Simulation summary

HSE06 run on cubic aluminium arsenide, Ti at an interstitial site (Tiᵢ) (remark: a lower state may be missing; less sure for a partly filled d or f shell; this method missed its lab check) finished: transition level above valence band (+2/+1) = 0.72 eV, transition level below conduction band (+2/+1) = 1.37 eV